formula; system; functional; remark; result
reaction Ru(acac)2(CO)2* + O* → Ru(CH3C(O)CHC(CH2)O)(acac)(CO)2* + OH* on Ru(0001) precovered with 7.5 O per nm²; 1.59 nm² cell, acac: acetylacetonate; harmonic transition-state theory on optB88-vdW//rev-vdW-DF2; "the same calculation in rev-vdW-DF2 missed its lab check on clean surfaces' barriers; may be too fast, as any rise to the separated fragments isn't counted"; "log10 of the forward rate constant in s⁻¹ (200 °C, per site at unit coverages) 2.3; log10 of the forward rate constant in s⁻¹ (300 °C, per site at unit coverages) 4.1; log10 of the forward rate constant in s⁻¹ (400 °C, per site at unit coverages) 5.4"
CH3CH2OH(a) → CH3CHOH(a) + H(a) on Rh(111) precovered with 1.3 hexafluoroacetylacetonato ligands/nm²; 1.57 nm² cell, hfac: hexafluoroacetylacetonate; harmonic transition-state theory on optB88-vdW//rev-vdW-DF2; the same calculation in rev-vdW-DF2 missed its lab check on clean surfaces' barriers; "log10 of the forward rate constant in s⁻¹ (200 °C) 4.4; log10 of the forward rate constant in s⁻¹ (300 °C) 5.9; log10 of the forward rate constant in s⁻¹ (400 °C) 6.9; log10 of the backward rate constant in s⁻¹ (300 °C, per site at unit coverages) 6.1"
Si2H6* dissociation to SiH3SiH2* + H* on F/Mo(321) with 10.8 F atoms/nm²; in-plane cell area 1.11 nm²; harmonic transition-state theory on rev-vdW-DF2; "this method missed its lab check on clean surfaces' barriers; an adsorbate has partly split; an adsorbed state may be short-lived; it may split as it lands; the saddle is mainly another motion than the bond's breaking"; "log10 of the forward rate constant in s⁻¹ (200 °C) 12.8; log10 of the forward rate constant in s⁻¹ (300 °C) 12.9; log10 of the forward rate constant in s⁻¹ (400 °C) 13.0"
the reaction cyclo[C(CHCH3)CHCHCHCH]* → cyclo[C(CHCH2)CHCHCHCH]* + H* on Al-terminated NiAl(100); -; harmonic transition-state theory on optB88-vdW//rev-vdW-DF2; "the same calculation in rev-vdW-DF2 missed its lab check on barriers; the barrier may be too low, as DFT didn't follow the whole path"; "log10 of the forward rate constant in s⁻¹ (200 °C) 5.4; log10 of the forward rate constant in s⁻¹ (300 °C) 6.6; log10 of the forward rate constant in s⁻¹ (400 °C) 7.4; log10 of the backward rate constant in s⁻¹ (300 °C, per site at unit coverages) 2.0; log10 of the reaction probability per collision from the gas (300 °C) 0.0"